Crystal & System & Functional & Remark & Activation barrier from the adsorbed reactant [eV] \\
\hline
reaction Ru(Me-amd)2(CO)2* → Ru(CH3NC(CH3)NCH2)(Me-amd)(CO)2* + H* on Ru(0001) precovered with 10.1 H per nm² & 1.59 nm² cell, Me-amd: N,N'-dimethylacetamidinate & RPBE//rev-vdW-DF2 & the search may have missed a lower arrangement of the layer; the reactant is unbound in this method, so this means little & 0.89 \\
bond-breaking step MoO$_{2}$Cl$_{2}$* → MoO$_{2}$Cl* + Cl* on hydrogen-precovered molybdenum (110), 5.3 H nm⁻² & slab cell with a surface area of 1.12 nm² & optB88-vdW//rev-vdW-DF2 & the same calculation in rev-vdW-DF2 missed its lab check on clean surfaces' barriers; it may split as it lands & 0.46 \\